First-principles data

Al₄CoRu₂ (space group P4/mmm) | r²SCAN-L | N(E) within ~0.2 eV of EF 0.277 states/eV per atom